Calculations on Al substituting for Li in ilmenite-type LiNbO3 [R-3] (1 in 8) with hybrid DFT (HSE06) yield a computed widest gap near the Fermi level of 4.093 eV, a computed gap between filled and empty levels of 0.372 eV, a net spin moment of the cell of 2 μB and a largest spin moment on one atom of 0.180 μB. Measurements on undoped LiNbO3 (ferroelectric, R3c) find an optical gap of 3.78 eV (direct, optical absorption).